{"compound": "Pr2Si2O7", "space_group": "P-1", "experiment": "Pr2Si2O7 (β, P41): density = 5.3 g/cm³ (single crystal, X-ray density, X-ray diffraction)", "method": "HSE06", "D_calc [g/cm3]": 5.14, "signed distance to the hull of all other phases (positive above) [meV/atom]": 16}
{"compound": "Ga1 La1 O1 Si1", "space_group": "R3m", "method": "r2SCAN+rVV10", "D_calc [g/cm3]": 5.21, "atomisation energy per atom [eV/atom]": 5.39}
{"compound": "CuC2NH2Br", "space_group": "P-1", "method": "r2SCAN+D4", "D_calc [g/cm3]": 3.25, "signed distance to the hull of all other phases (positive above) [meV/atom]": 208}
{"compound": "Co2Pd", "space_group": "I4/mmm", "method": "r2SCAN", "D_calc [g/cm3]": 10.07, "signed distance to the hull of all other phases (positive above) [meV/atom]": 64, "atomisation energy per atom [eV/atom]": 4.47, "DOS(EF) [per eV per atom]": 0.80}
{"compound": "H6SiC2P2O6", "space_group": "R-3", "method": "r2SCAN+rVV10", "D_calc [g/cm3]": 2.01, "signed distance to the hull of all other phases (positive above) [meV/atom]": -6, "atomisation energy per atom [eV/atom]": 4.87}
{"compound": "In1 N3 O2 P2", "space_group": "P21/c", "method": "r2SCAN", "D_calc [g/cm3]": 4.77, "atomisation energy per atom [eV/atom]": 4.79}
{"compound": "Ba6Mg19Al4", "space_group": "F-43m", "method": "r2SCAN", "D_calc [g/cm3]": 2.72, "signed distance to the hull of all other phases (positive above) [meV/atom]": 60, "atomisation energy per atom [eV/atom]": 2.11, "DOS(EF) [per eV per atom]": 0.56}
{"compound": "La3 S12 Sb4 Sn1", "space_group": "P1", "method": "r2SCAN+rVV10", "D_calc [g/cm3]": 4.70, "signed distance to the hull of all other phases (positive above) [meV/atom]": 74, "atomisation energy per atom [eV/atom]": 4.33}
{"compound": "LiCd2AlTe4", "space_group": "I-42m", "method": "r2SCAN+rVV10", "D_calc [g/cm3]": 4.98, "signed distance to the hull of all other phases (positive above) [meV/atom]": 0, "atomisation energy per atom [eV/atom]": 2.93}
{"compound": "Na1 Sb1 Te2", "space_group": "R-3m", "experiment": "Na1 Sb1 Te2 (cubic, Fm-3m): density = 5.24 g/cm³ (X-ray density, metastable, quenched)", "method": "r2SCAN+rVV10", "D_calc [g/cm3]": 5.33, "signed distance to the hull of all other phases (positive above) [meV/atom]": -30, "atomisation energy per atom [eV/atom]": 2.75}
{"compound": "Cs4 Li3 Mg1 Sb1 Te3", "space_group": "C2/m", "method": "r2SCAN+rVV10", "D_calc [g/cm3]": 4.26, "atomisation energy per atom [eV/atom]": 2.79}
{"compound": "Bi30 Gd1 La1 O16 Se32", "space_group": "Pm", "method": "r2SCAN+rVV10", "D_calc [g/cm3]": 8.12, "signed distance to the hull of all other phases (positive above) [meV/atom]": 54, "atomisation energy per atom [eV/atom]": 3.58}
{"compound": "Pd1 Re3 Ti3 W3", "space_group": "P4/mmm", "method": "r2SCAN", "D_calc [g/cm3]": 14.71, "signed distance to the hull of all other phases (positive above) [meV/atom]": 81, "atomisation energy per atom [eV/atom]": 6.78, "DOS(EF) [per eV per atom]": 0.38}
{"compound": "Cd14 Se16 Sn1", "space_group": "Cm", "method": "r2SCAN", "D_calc [g/cm3]": 5.47, "signed distance to the hull of all other phases (positive above) [meV/atom]": 27, "atomisation energy per atom [eV/atom]": 2.60}
{"compound": "ScC", "space_group": "Pnma", "experiment": "ScC (hexagonal): density = 3.577 g/cm³ (X-ray)", "method": "r2SCAN", "D_calc [g/cm3]": 3.81, "signed distance to the hull of all other phases (positive above) [meV/atom]": 8, "atomisation energy per atom [eV/atom]": 6.41, "DOS(EF) [per eV per atom]": 0.27}
{"compound": "Al4 B9 Sc6", "space_group": "P-3m1", "method": "r2SCAN", "D_calc [g/cm3]": 3.38, "signed distance to the hull of all other phases (positive above) [meV/atom]": 82, "atomisation energy per atom [eV/atom]": 5.66, "DOS(EF) [per eV per atom]": 0.32}
{"compound": "ordered AgHg2CdInTe0.5S4.5", "space_group": "C2", "method": "r2SCAN+rVV10", "D_calc [g/cm3]": 6.10, "signed distance to the hull of all other phases (positive above) [meV/atom]": 31, "atomisation energy per atom [eV/atom]": 2.82}
{"compound": "MgAl4As4Te", "space_group": "Cmc21", "method": "r2SCAN+rVV10", "D_calc [g/cm3]": 3.81, "signed distance to the hull of all other phases (positive above) [meV/atom]": 34, "atomisation energy per atom [eV/atom]": 3.81}
{"compound": "LiB6C", "space_group": "Amm2", "method": "r2SCAN+rVV10", "D_calc [g/cm3]": 2.30, "signed distance to the hull of all other phases (positive above) [meV/atom]": 79, "atomisation energy per atom [eV/atom]": 6.09}
{"compound": "Y5Ge3", "space_group": "P63/mcm", "experiment": "density = 5.4 g/cm³ (hexagonal)", "method": "r2SCAN", "D_calc [g/cm3]": 5.46, "signed distance to the hull of all other phases (positive above) [meV/atom]": -41, "atomisation energy per atom [eV/atom]": 4.96, "DOS(EF) [per eV per atom]": 0.49}
{"compound": "HgCd2BeO4", "space_group": "Pmn21", "method": "r2SCAN", "D_calc [g/cm3]": 7.71, "signed distance to the hull of all other phases (positive above) [meV/atom]": 134, "atomisation energy per atom [eV/atom]": 3.57}
{"compound": "Ca2 Cl7 Cs3", "space_group": "I4/mmm", "method": "r2SCAN+rVV10", "D_calc [g/cm3]": 3.04, "signed distance to the hull of all other phases (positive above) [meV/atom]": 2, "atomisation energy per atom [eV/atom]": 3.96}
{"compound": "IrO3", "space_group": "Im-3", "method": "r2SCAN", "D_calc [g/cm3]": 8.67, "atomisation energy per atom [eV/atom]": 4.44, "DOS(EF) [per eV per atom]": 0.502}
{"compound": "TaRhPt", "space_group": "Pnma", "method": "r2SCAN", "D_calc [g/cm3]": 17.01, "signed distance to the hull of all other phases (positive above) [meV/atom]": 73, "atomisation energy per atom [eV/atom]": 7.01, "DOS(EF) [per eV per atom]": 0.58}
{"compound": "TlBiMoO5", "space_group": "C2/m", "method": "r2SCAN", "D_calc [g/cm3]": 6.86, "signed distance to the hull of all other phases (positive above) [meV/atom]": 43, "atomisation energy per atom [eV/atom]": 4.70}
{"compound": "Sr2Sc7Hf2In3C3O2", "space_group": "P4mm", "method": "r2SCAN", "D_calc [g/cm3]": 5.67, "signed distance to the hull of all other phases (positive above) [meV/atom]": 83, "atomisation energy per atom [eV/atom]": 5.44, "DOS(EF) [per eV per atom]": 0.31}
{"compound": "Au1 Na3", "space_group": "Cmcm", "method": "r2SCAN+rVV10", "D_calc [g/cm3]": 4.14, "signed distance to the hull of all other phases (positive above) [meV/atom]": 21, "atomisation energy per atom [eV/atom]": 1.96, "DOS(EF) [per eV per atom]": 0.29}
{"compound": "O47 Sb32 Se1", "space_group": "P1", "method": "r2SCANh", "D_calc [g/cm3]": 5.54, "signed distance to the hull of all other phases (positive above) [meV/atom]": 30}
{"compound": "Co3 Fe1 Si4", "space_group": "R3", "method": "r2SCAN", "D_calc [g/cm3]": 6.70, "signed distance to the hull of all other phases (positive above) [meV/atom]": 10, "atomisation energy per atom [eV/atom]": 5.12, "DOS(EF) [per eV per atom]": 0.23}
{"compound": "Cu1 In4 Pd3", "space_group": "Im-3m", "method": "r2SCAN+rVV10", "D_calc [g/cm3]": 10.27, "signed distance to the hull of all other phases (positive above) [meV/atom]": 73, "atomisation energy per atom [eV/atom]": 3.91, "DOS(EF) [per eV per atom]": 0.25}
{"compound": "Ni6Ga2O7", "space_group": "Fm-3m", "method": "r2SCAN", "D_calc [g/cm3]": 6.86, "signed distance to the hull of all other phases (positive above) [meV/atom]": 386, "atomisation energy per atom [eV/atom]": 4.49, "DOS(EF) [per eV per atom]": 0.28}
{"compound": "Hf5Tl2B8", "space_group": "P-6m2", "method": "r2SCAN", "D_calc [g/cm3]": 12.18, "atomisation energy per atom [eV/atom]": 6.52, "DOS(EF) [per eV per atom]": 0.309}